| Formula | expt. | Functional | K0 [GPa] |
|---|---|---|---|
| fluorite-type strontium chloride | bulk modulus = 34.3 GPa | PET-MAD, Reuss's bound at 300 K, on a structure that the potential relaxed and DFT didn't | 35 |